Computed values

Q: What does DFT (PBEsol) give for a (100) slab of CsNaPtAs$_{2}$ (space group Cmcm, orthorhombic) (d$_{slab}$ = 10.2 Å)?
A: The work function is 1.94 eV.

Q: What does DFT (r2SCAN) give for CaTi2InGa3 (space group Fmm2)?
A: The ΔH$_{f}$ is -0.43 eV/atom.

Task: estimate the hybrid DFT (HSE06) result for Li$_{3}$IrO$_{4}$ (space group P$\bar{1}$, triclinic) (remark: doubtful).
Answer: computed maximum bandgap in the neighbourhood of the Fermi energy 2.043 eV

Q: What does DFT (r2SCAN) give for the neutral Co vacancy in NbFeCo$_{4}$ (space group F$\bar{4}$3m, cubic) (24 atoms per supercell)?
A: The mean density of states in a window of roughly ±0.4 eV centred on E$_{F}$ is 0.991 states/eV per atom, the spin polarization around the Fermi energy is -56.78 %, the total magnetic moment per cell is 31.31 μB and the highest spin magnetic moment among all atomic sites is 2.931 μB.

Q: What does hybrid DFT (HSE06) give for a (110) slab of CaRu$_{2}$Ga$_{3}$ (space group Cmcm, orthorhombic) (d$_{slab}$ = 12.1 Å)?
A: The mean density of states in a window of roughly ±0.2 eV centred on E$_{F}$ is 0.405 states/eV per atom.

Q: What does hybrid DFT (HSE06) give for a (001) slab of pyrite PdN$_{2}$ (d$_{slab}$ = 9.7 Å)?
A: The computed band gap is 0.16 eV.

Q: What does r²SCAN+SOC give for PtNi$_{3}$Cu$_{2}$Al$_{4}$ (space group P3m1, trigonal)?
A: The mean density of states in a window of roughly ±0.4 eV centred on E$_{F}$ is 0.471 states/eV per atom.

Q: What does vdW-DF-cx give for Ir substituting for Ru in RuO2 (space group Pa-3) (1 in 8)?
A: The mean density of states in a window of roughly ±0.4 eV centred on E$_{F}$ is 0.492 states/eV per atom.

Q: What does DFT (PBEsol) give for substitutional In on the Al site (3-fold site) in Ba$_{3}$Al$_{5}$ (space group P6$_{3}$/mmc, hexagonal) (site fraction 1/20)?
A: The mean density of states in a window of roughly ±0.4 eV centred on E$_{F}$ is 0.497 states/eV per atom.

Task: estimate the BEEF-vdW result for a sheet of BiSb2Te4 (space group R-3m) (1 layer).
Answer: work function 4.51 eV

Task: estimate the hybrid DFT (HSE06) result for Cd$_{3}$PbTa$_{4}$O$_{14}$ (space group R$\bar{3}$m, rhombohedral).
Answer: computed band gap 3.49 eV

Q: What does hybrid DFT (HSE06) give for a (11$\bar{2}$0) slab of ordered Zr$_{0.5}$Ti$_{0.5}$As (space group P6$_{3}$mc, hexagonal) (d$_{slab}$ = 7.4 Å)?
A: The computed band gap is 0.00 eV.